First-principles data

According to WC, the (110) face of Ge3Si3VW2 (I4mm, no. 107) (d_slab = 9.1 Å) has a N(E) within ~0.2 eV of E_F of 0.672 states/eV per atom.

According to r²SCAN+SOC, Sc4PSe2S (P2/m) has a N(E) within ~0.4 eV of E_F of 0.452 states/eV per atom.

According to MS-B86bl, Mo(Hf) (13-fold site) in Hf3Te2 (I4/mmm, no. 139) (1 out of 15) (remark: doubtful: it includes the strain energy of another functional's geometry) has a ΔE_sub of 1.23 eV.

According to LDA, a neutral Ga-on-Al antisite in InGaAl2P4 (I-42m) (40-atom cell, from the pure elements) (remark: doubtful: it includes the strain energy of another functional's geometry) has a formation energy of 0.46 eV.